{"compound": "Ca3YLu2Co6", "space_group": "#65", "method": "HSE12", "calculated band gap [eV]": 0.00}
{"compound": "FeNiP", "space_group": "P-62m", "system": "+5.4% shear strain between [11-20] and [0001]", "method": "HSE06", "calculated band gap [eV]": 0.00}
{"compound": "In2GaTe2Se", "space_group": "P-3m1", "method": "HSEsol", "calculated band gap [eV]": 0.00}
{"compound": "ordered In0.5Ga0.5S", "space_group": "#11", "system": "biaxially strained by +2.4% in the (010) plane", "method": "HSE06", "calculated band gap [eV]": 1.62}